According to HSE06, HfTeH2(11-20) surface (space group R3m, no. 160) (8.9 Å film) has a CBM depth below vacuum of 3.64 eV.